First-principles data

formula	symmetry	theory	volume per atom [A^3/atom]
Sc5MoN6 (scandium molybdenum nitride)	C2/m, no. 12	r²SCAN	11.1